Simulation summary

Within hybrid DFT (HSE06), an O vacancy holding one H (charge 0; as H on metal; the missing O was bonded to 3 In and 1 Ga; nearest metals In at 1.8 Å, In at 1.9 Å, In at 2.5 Å, In at 3.3 Å and In at 3.4 Å) in amorphous mixed oxide of indium, gallium and zinc in the atomic proportions 4:1:1 (remark: not checked against measurements; a learned potential made the glass; it may ionize in a larger cell) is found to have an energy with respect to the mean of the two adjacent charge states (positive means this state is never stable) of 1.00 eV.

gaseous FeCp (name: (cyclopentadienyl)iron) was studied in PBE0-D3(BJ)//ωB97X-D3(BJ) (remark: not checked against measurements; a ground state's spin is unsure), where its electron affinity (vertical) equals 0.55 eV and its AEA equals 0.64 eV.